DFT results

ZnPb2O3, isolated sheet; DFT-LDA; electron affinity 2.16 eV
GeBiSbTe4, isolated sheet, uniaxial strain of -2% in the sheet plane, transverse to the shortest primitive vector; HSE06 hybrid DFT (remark: doubtful); electron affinity 4.82 eV
magnesium diiodide, isolated sheet; PBE+D3(BJ); electron affinity 2.69 eV
W2S3Se, isolated sheet, +3% uniaxial strain along the shortest lattice vector; DFT-LDA (remark: doubtful); electron affinity 3.88 eV